According to r²SCAN+rVV10, triclinic InSe3 (space group P1) (at 600 kelvin) has a lattice thermal conductivity within one 100 nm grain (a) of 0.92 W/(m K), a lattice thermal conductivity within one 100 nm grain (b) of 0.34 W/(m K) and a lattice thermal conductivity within one 100 nm grain (c) of 0.48 W/(m K).
According to r²SCAN, La3AlCrS7 (space group P21) (at 300 K) has a lattice thermal conductivity within one 100 nm grain (a) of 0.69 W/(m K), a lattice thermal conductivity within one 100 nm grain (b) of 0.95 W/(m K) and a lattice thermal conductivity within one 100 nm grain (c) of 0.72 W/(m K).
At the r²SCAN level, rhombohedral Cu3VTe3S (space group R3m) shows a formation energy of -0.41 eV/atom.
At the r²SCAN+rVV10 level, hexagonal LiMnO4·3H2O (space group P63mc) shows a rms displacement at 298 K (H, c) of 0.228 Å and a rms displacement at 298 K (H, perpendicular to c) of 0.183 Å.
At the r²SCAN+rVV10 level, tetragonal NaAcS2 (space group I41/amd) (at 300 kelvin) shows a frequency below which heat is carried (50%) of 30 cm-1 and a frequency below which heat is carried (90%) of 129 cm-1.
At the HSE06 level, double perovskite Cs2NaCeCl6 shows an electronic permittivity of 2.58, a refractive index of 1.61, a birefringence of 0.000, a reflectance below the gap of 0.054 and an electronic polarisability of 27.1 Å³ per formula unit.
At the HSE06 level, Cu2CoF9 (space group C2/m) shows an electronic permittivity of 3.74, a refractive index of 1.93, a birefringence of 0.007, a reflectance below the gap of 0.101 and an electronic polarisability of 18.0 Å³ per formula unit.
According to r²SCAN+U, triclinic Gd2V2O7 (space group P-1) has a magnetic moment of 0.82 μB/atom.